| Formula | System | Method | Remark | Result |
|---|---|---|---|---|
| non-crystalline Na2Si2O5 | reaction Na-O + NH3 → Na-NH2 + H-O of one molecule with one Na-O bond, minimum encountered when sampling such bonds | rev-vdW-DF2 on r2SCAN+rVV10 geometries | the same calculation in r2SCAN+rVV10 missed its lab check on reaction energies; a learned potential made the glass; the search is unsure in glasses with a metal; includes a lasting rearrangement of the glass | reaction energy relative to the gas-phase molecule and the pristine glass (negative = exothermic) 0.37 eV |
| reaction HCOOH* → HCO* + OH* on Ir(211) precovered with 1.6 hfac per nm² | 1.82 nm² cell, hfac: hexafluoroacetylacetonate | optB88-vdW//rev-vdW-DF2 | not checked against measurements | ΔE_rxn (species adsorbed separately) -0.58 eV |
| I transfer from adsorbed SiClI2 to the Mo/Si-terminated tetragonal MoSi2(110) surface to give SiClI* and I* | - | rev-vdW-DF2 | not checked against measurements | ΔE_rxn (species adsorbed separately) -0.08 eV |
| reaction TiI4* + Si* → TiI3* + SiI* on Si/Ti-terminated C54-TiSi2(131) (axes a < b < c) | - | optB88-vdW//rev-vdW-DF2 | this method puts whole depositions too far uphill | ΔE_rxn (species adsorbed separately) -0.11 eV |
| the reaction cyclo[CCH2CHCHCCHCHCH]* + O* → cyclo[CCHCHCHCCHCHCH]* + OH* on Rh(100) | - | optB88-vdW//rev-vdW-DF2 | not checked against measurements | ΔE_rxn (species adsorbed separately) -0.14 eV |
| hydroxylated rutile SnO2(110) with 4.7 terminal and 4.7 bridging OH groups per nm² | reaction O-H* + O-Sn(tBu)(NMe2)2* → (O)2Sn(tBu)(NMe2)* + HNMe2 (later ligand exchange; following O-H* + Sn(tBu)(NMe2)3 → O-Sn(tBu)(NMe2)2* + HNMe2; the grafted Sn is bonded to one O of the surface), 1.29 nm² slab cell | RPBE//r2SCAN+rVV10 | not checked against measurements; sensitive to the slab's thickness | ΔE_rxn (separated products) -0.54 eV; reaction energy to infinitely separated products (best site among those sampled) -0.66 eV; reaction energy to the adsorbed products, before desorption -0.35 eV; E_des of the gaseous product -0.19 eV |
| surface dissociation step HCHO* + * → CH2* + O* on Co/Si-terminated CoSi2(110) | - | r2SCAN+rVV10//rev-vdW-DF2 | not checked against measurements | ΔE_rxn (species adsorbed separately) -1.46 eV |
| dissociation of adsorbed Mo(NH)(PF3) into adsorbed MoN(PF3) and H on Mo/N-terminated β-Mo2N(001) | - | r2SCAN+rVV10//rev-vdW-DF2 | this method puts whole depositions too far uphill; a ligand is bound by another atom than usual | ΔE_rxn (species adsorbed separately) 0.39 eV |
| CO* → C* + O* on Cl-precovered Mo(110) (8.9 Cl atoms/nm²) | simulation cell of 1.12 nm² in the surface plane | rev-vdW-DF2 | not checked against measurements; the surface itself rearranges; the layer rearranges into a higher form than its reference, and a lower one may exist | ΔE_rxn (species adsorbed separately) -1.44 eV |
| the reaction CH3C(O)CHCCH2* → CH2CCHC(CH2)O* + H* on Al/Ru-terminated RuAl(110) | - | rev-vdW-DF2 | not checked against measurements | ΔE_rxn (species adsorbed separately) -0.12 eV |
| HCO* → CO* + H* step on the (101) face of Al/Cu-terminated θ-CuAl2 | - | RPBE//rev-vdW-DF2 | not checked against measurements; the surface itself rearranges | ΔE_rxn (species adsorbed separately) 0.14 eV |
| otherwise clean Si0.5Ge0.5(001)-2×1, strained to the lattice of Si (−2.0%) | reaction SiCl3* → SiCl2* + Cl* (decomposition of an adsorbed fragment; the group's Cl moves to a surface Si atom that is two bonds from its site, and its Si atom bonds to a surface Ge atom that is two bonds from its site) at the two atoms of one dimer (Si-SiCl3 and Si-Cl), 2.36 nm² cell | HSE06-D3(BJ)//r2SCAN+rVV10 | not checked against measurements; a state with two lone dangling bonds may have a lower, spin-polarized form; one random arrangement of the alloy | energy of the products relative to the reactants 0.03 eV |